Calculated properties

Compound; Space group; Case; Functional; Remark; Result
ditantalum nitride; P3̄1m; germanium interstitial migration; r2SCAN meta-GGA; -; "Bader charge of Ge in the lowest-energy configuration -1.30 e; local magnetic moment on Ge in the most stable configuration 0 μ_B; relaxation volume Ω_rel of the lowest-energy state 19.2 Å³; closest Ge-Ta contact in the lowest-energy structure 2.37 Å; closest Ge-N contact in the lowest-energy structure 2.71 Å"
Si₂H₆(a) → SiH₃SiH₂(a) + H(a) on Rh(211) precovered with 1.7 hexafluoroacetylacetonato ligands/nm²; -; 1.78 nm² cell, hfac: hexafluoroacetylacetonate; harmonic transition-state theory on RPBE//rev-vdW-DF2; "an adsorbed state may be short-lived; only a state on top of the layer, and a chemisorbed one may have been missed; it may split as it lands; the layer has a lower arrangement that the search missed; the search may have missed a lower arrangement of the layer; the saddle is mainly another motion than the bond's breaking; the reactant is unbound in this method, so this means little"; "log10(k_1/s⁻¹), forward step, T = 200 °C 1.7; log10(k_1/s⁻¹), forward step, T = 300 °C 3.3; log10(k_1/s⁻¹), forward step, T = 400 °C 4.4"